First-principles data

1. rhombohedral RbTmO2(0001)/cubic MgO(100) interface: r²SCAN+rVV10 with HSE06 band edges (remark: 4f levels left out) VBM of RbTmO2 relative to MgO 3.79 eV, CBM of RbTmO2 relative to MgO 2.21 eV
2. cubic Al(110) deposited on rhombohedral KNdTe2(10-14): r²SCAN+rVV10 (remark: this method failed a lab check: work of separation) W_sep 0.543 J/m2
3. orthorhombic NiSi(001) deposited on orthorhombic Ca3VN3(100): r²SCAN+rVV10 shortest interfacial contact distance 1.80 Å, interface dipole Δ 2.88 eV
4. rhombohedral LiCoO2(10-14)/cubic ZnGa2O4(100) interface, lattice match 2: r²SCAN+rVV10 with HSE06 band edges VBM of LiCoO2 relative to ZnGa2O4 2.80 eV, CBM of LiCoO2 relative to ZnGa2O4 2.64 eV
5. cubic Th(111) deposited on hexagonal AlN(0001)A: r²SCAN+rVV10 shortest interfacial contact distance 2.37 Å, interface dipole Δ 0.804 eV
6. junction between Ge and Ge0.46875Si0.53125 grown on Si0.3125Ge0.6875(001): HSE06 with spin–orbit coupling CBM of Ge0.46875Si0.53125 relative to Ge -0.310 eV, VBM of Ge relative to Ge0.46875Si0.53125 0.461 eV, computed energy gap of Ge 0.699 eV, computed energy gap of Ge0.46875Si0.53125 0.850 eV
7. Fm-3m BaF2(111) on P21/c TaON(100): r²SCAN+rVV10 W_sep 1.19 J/m2, shortest interfacial contact distance 2.06 Å, interface dipole Δ -1.82 eV
8. cubic CdO(100) deposited on cubic K2PtCl6(100): r²SCAN+rVV10 W_sep 0.302 J/m2, shortest interfacial contact distance 2.78 Å, interface dipole Δ -0.117 eV
9. amorphous Al0.8Mg0.2O1.02N0.25 on GaN: r2SCAN (remark: a learned potential made the glass) insulator density 2.90 g/cm^3, electronic dielectric constant of the gate insulator 2.99
10. cubic HoTe(100) deposited on rhombohedral BaTiF6(11-20): r²SCAN+rVV10 shortest interfacial contact distance 2.16 Å, interface dipole Δ -1.33 eV
11. cubic AlAs(100)/TiO2(100) (P42/mnm) interface: r²SCAN+rVV10 with HSE06 band edges VBM of AlAs relative to TiO2 2.79 eV, CBM of AlAs relative to TiO2 1.39 eV
12. tetragonal NbAs(101) deposited on trigonal Pd3P2S8(0001): r²SCAN+rVV10 shortest interfacial contact distance 2.44 Å, interface dipole Δ -1.27 eV
13. orthorhombic PbZrO3(001)/cubic TiCoSb(100) interface: r²SCAN+rVV10 with HSE06 band edges VBM of PbZrO3 relative to TiCoSb -1.73 eV, CBM of PbZrO3 relative to TiCoSb 0.408 eV
14. junction between Ge and In0.1875Al0.0625Ga0.75As grown on Ge(110): HSE06 with spin–orbit coupling VBM of Ge relative to In0.1875Al0.0625Ga0.75As 0.513 eV, computed energy gap of Ge 0.716 eV, computed energy gap of In0.1875Al0.0625Ga0.75As 1.14 eV
15. bilayer with Cu2WS4 on top of MoS2: r²SCAN+rVV10 with HSE06 band edges (remark: this method failed a lab check: barrier for holes) VBM of MoS2 relative to Cu2WS4 0.118 eV
16. cubic Al(100) contact to orthorhombic CaH2(011), lattice match 3: r²SCAN+rVV10 with HSE06 band edges (remark: this method failed a lab check: a barrier's change between two metals on one substrate) Schottky barrier Φn 1.33 eV, Schottky barrier Φp 2.80 eV
17. cubic SnTe(111)/tetragonal TlInSe2(100) interface: r²SCAN+rVV10 with HSE06 band edges VBM of SnTe relative to TlInSe2 1.20 eV, CBM of SnTe relative to TlInSe2 0.503 eV
18. cubic CsH(100) deposited on cubic SrTiO3(100): r²SCAN+rVV10 W_sep 0.531 J/m2, shortest interfacial contact distance 1.84 Å, interface dipole Δ -1.34 eV
19. Ru(0001) on ZnF2(110): r²SCAN+rVV10 (remark: this method failed a lab check: a work of adhesion's change between two substrates) W_sep 0.930 J/m2, work of adhesion (capped at twice the metal surface energy) 0.926 J/m2, contact angle 136 degrees
20. bilayer with ZrNCl on top of GeS: r²SCAN+rVV10 interface binding energy 13.8 meV/Å^2, interface spacing 3.31 Å, interface dipole Δ -0.112 eV
21. YOI on ZrSeS: r²SCAN+rVV10 with HSE06 band edges CBM of YOI relative to ZrSeS 2.47 eV
22. Pb(111) on rutile-type TiO2(110): r²SCAN+rVV10 equilibrium interface separation deq 2.31 Å
23. P6/mmm AlB2(0001) on P-4m2 Si3Ge(112) [diamond structure (110)]: r²SCAN+rVV10 (remark: this method failed a lab check: work of separation) W_sep 2.01 J/m2
24. monoclinic ZnWO4(110)/trigonal Se(10-10) interface: r²SCAN+rVV10 with HSE06 band edges VBM of ZnWO4 relative to Se -3.29 eV, CBM of ZnWO4 relative to Se -0.518 eV
25. CuZn(110) on Y2SiO5(001): r²SCAN+rVV10 equilibrium interface separation deq 2.44 Å
26. orthorhombic Rh2O3(100) deposited on hexagonal ZnO(11-20): r²SCAN+rVV10 W_sep 2.54 J/m2, shortest interfacial contact distance 2.00 Å, interface dipole Δ -0.00133 eV
27. cubic ScPt3(100) deposited on tetragonal CrO2(100): r²SCAN+rVV10 W_sep 3.24 J/m2, shortest interfacial contact distance 1.96 Å, contact potential difference (CPD) -2.06 eV
28. Fm-3m TbTe(100) on Pm-3m PbTiO3(100): r²SCAN+rVV10 shortest interfacial contact distance 2.26 Å, interface dipole Δ -0.361 eV
29. orthorhombic ZrSi2(021) deposited on cubic KMgF3(110), lattice match 2: r²SCAN+rVV10 (remark: this method failed a lab check: work of separation) W_sep 0.468 J/m2
30. orthorhombic NiSi(001) deposited on orthorhombic Si2N2O(110): r²SCAN+rVV10 (remark: this method failed a lab check: work of separation) W_sep 2.28 J/m2
31. I4/mmm K2HgO2(001) on I-42d CuInS2(110): r²SCAN+rVV10 W_sep 0.441 J/m2, shortest interfacial contact distance 2.07 Å, interface dipole Δ -2.51 eV
32. cubic MgSe2(100)/TiO2(100) (P42/mnm) interface: r²SCAN+rVV10 with HSE06 band edges VBM of MgSe2 relative to TiO2 2.39 eV, CBM of MgSe2 relative to TiO2 1.68 eV